Calculated properties

r2SCAN meta-GGA predicts that tetragonal Al3CrN32Zr24 [I4/mmm, tetragonal] (remark: the magnetic order is undecided) has a largest site-resolved magnetic moment of 2.37 μ_B, a net magnetization of 0.05 T and an absolute DOS spin polarization at E_F of 0.00 %.
r2SCAN+rVV10 with the gap of HSE06, with independent particles predicts that CuN3 [I41/amd] has a highest principal refractive index n_max (λ → ∞) of 3.24 and an effective single-oscillator energy of 4.5 eV.
r2SCAN meta-GGA predicts that the (110) surface of WOBr4 [I4] has an ionization potential (IP) of 7.22 eV.
phonons alone in r2SCAN, at 300 K gives cubic BeCu [Pm-3m, cubic] (spin-orbit: if heavy) an intrinsic (phonon-limited) resistivity ρ at 300 K of 3.89 micro-ohm cm and a r2SCAN electron mean free path at 300 K, including any spin-orbit correction of 17.0 nm.
r2SCAN, with HSE06's ε∞ predicts that gadolinium aluminum garnet (Gd3Al5O12) has an ε(0) of 11.5.
r2SCAN meta-GGA gives tetragonal La2PbS5Zn [I4/mcm, tetragonal] a theoretical density of 5.56 g cm⁻³, an E_compound − E_competing phases of 98 meV atom⁻¹ and a cohesive energy (E_coh) of 4.65 eV per atom.
r2SCAN+rVV10 predicts that rhombohedral BiLiTe2 [R-3m, rhombohedral] has a ΔH_f of -0.60 eV per atom.
r2SCAN+D4 predicts that rhombohedral AsGaSeSi [R3m, rhombohedral] has a theoretical density of 4.39 g cm⁻³ and an E_compound − E_competing phases of 35 meV atom⁻¹.
DD-r2SCANH with spin-orbit coupling predicts that rhombohedral Al2BaO7Sb2 [R32, rhombohedral] has an excess of the smallest direct bandgap over the fundamental bandgap at the DD-r2SCANH level of 0.39 eV.
r2SCAN meta-GGA predicts that B5CN4 [Immm] has a ΔH_f of -0.99 eV per atom.
r2SCAN+rVV10 gives Bi5Pd2Ge3Sb5O30 [C2] a theoretical density of 7.39 g cm⁻³, an E_compound − E_competing phases of 15 meV atom⁻¹ and a cohesive energy (E_coh) of 4.46 eV per atom.
r2SCAN meta-GGA gives La4Si3 [I-43d] a mean atomic volume of 29.2 A^3/atom.
In experiments on Sc2Si2O7 (thortveitite, C2/m), the density is 3.3 g/cm³. r2SCAN meta-GGA gives monoclinic scandium pyrosilicate (Sc2Si2O7) [P2_1/c, monoclinic] a theoretical density of 3.42 g cm⁻³, an E_compound − E_competing phases of -27 meV atom⁻¹ and a cohesive energy (E_coh) of 6.83 eV per atom.
HSE06 hybrid DFT predicts that Bi2AsS2 [C2/m] has a theoretical direct band gap of 0.63 eV.
r2SCANh, of the electrons alone, at long wavelengths gives monoclinic GaLuO3 [P2_1/c, monoclinic] an optical index n of 1.847 and a birefringence of 0.049.
r2SCAN+rVV10 predicts that a (21-31)-oriented rhombohedral Bi2Nb3Te5 surface [R3m, rhombohedral] (remark: may be polar) has a surface energy of 1.02 J m-2.
r2SCAN meta-GGA predicts that a (010)-oriented monoclinic AlBaO6TiY surface [Pc, monoclinic] has an ionization potential (IP) of 5.67 eV.
r2SCAN meta-GGA predicts that LiZr2Ge2 [P4/mbm] has a theoretical density of 6.08 g cm⁻³, an E_compound − E_competing phases of 87 meV atom⁻¹, a cohesive energy (E_coh) of 4.83 eV per atom and a DOS at the Fermi level of 0.27 per eV per atom.
r2SCAN meta-GGA gives orthorhombic Hf2Pt3TiZn3 [Cmcm, orthorhombic] a mean atomic volume of 16.5 A^3/atom.
HSEsol, of the electrons alone, at long wavelengths predicts that Mn2GaAlSi2 [P4mm] has a birefringence of 0.027 and an optical index n of 4.172.
r2SCAN meta-GGA predicts that the (010) surface of ScWB4 [Pbam] has a surface energy of 2.91 J m-2.
AMSET without the carriers' screening of phonons (r2SCAN's bands fitted to HSE06's, with spin-orbit coupling) gives monoclinic As2SeTe2 [P2_1, monoclinic] (temperature: 600, bands: hse06, carriers: electrons, doping: 19) an AMSET thermopower at n = 10¹⁹ cm⁻³ and T = 600 K of -400 uV/K, an AMSET-calculated power factor (PF) at 600 K, maximised over electron concentration of 22.9 μW/(cm K²), a peak n-type thermoelectric power factor S²σ at 600 K along the most favorable axis, from AMSET of 30.8 μW/(cm K²), a thermoelectric power factor (PF) anisotropy ratio, best/worst axis, with electron doping optimised for the best axis (AMSET, T = 600 K) of 1.9 and a peak n-type ZT at 600 K with an assumed lattice thermal conductivity of 0.96.
r2SCAN with independent particles and HSE06's gap, at long wavelengths gives monoclinic PZT 75/25 (Pb4Zr3TiO12) [Pm, monoclinic] (gap: HSE06, wavelength: 589, thickness: 500) a static refractive index in the independent-particle approximation of 2.32 and a Δn(ω→0) in the IPA of 0.045.
r2SCAN meta-GGA gives a (110)-oriented tetragonal CCa4OPb2Sc2 surface [P4/mmm, tetragonal] a surface energy of 1.07 J m-2.
As measured, CaTiO3 (perovskite, Pnma) has a static permittivity of 165 (ceramic, 298 K, 0 to 10 MHz). r2SCAN meta-GGA gives orthorhombic calcium titanium trioxide (CaTiO3) [Pbcm, orthorhombic] an ε(0) of 132.4.
r2SCAN meta-GGA gives monoclinic AgGeTe3Tl [Cc, monoclinic] a net magnetization of 0.00 μB per atom.
r2SCAN meta-GGA gives tetragonal AuLa5Te4 [I4/mmm, tetragonal] a ΔH_f of -1.62 eV per atom.
r2SCAN meta-GGA gives rhombohedral B9C2N9 [R3m, rhombohedral] a shear modulus of 414 GPa and a Young's modulus of 920 GPa.
r2SCAN+U gives orthorhombic CuO3Y [Pnma, orthorhombic] a ΔH_f of -2.29 eV per atom.
r2SCAN meta-GGA predicts that a (114)-oriented orthorhombic BiF4Rb surface [Pnma, orthorhombic] has a surface energy of 0.36 J m-2.
r2SCAN meta-GGA predicts that trigonal HfNOTeY [P-3m1, trigonal] has a net magnetization of 0.00 μB per atom.
AMSET without the carriers' screening of phonons (r2SCAN's bands fitted to HSE06's, with spin-orbit coupling) predicts that tetragonal indium(II) oxide (InO) [I4/mmm, tetragonal] has a POP share of the total hole scattering rate at 600 K (pure crystal) of 95 %, a p-type power factor anisotropy at 600 K (AMSET, best-axis peak over worst-axis value at the same doping) of 12.5, a p-type PF_max (AMSET, best axis, 600 K) of 23.0 μW/(cm K²), an AMSET-predicted p-type electrical conductivity at a carrier density of 10¹⁹ cm⁻³ and T = 600 K of 25 S/cm and an AMSET-calculated mobility at 600 K for a hole concentration of 10¹⁹ cm⁻³ of 16 cm2/V·s.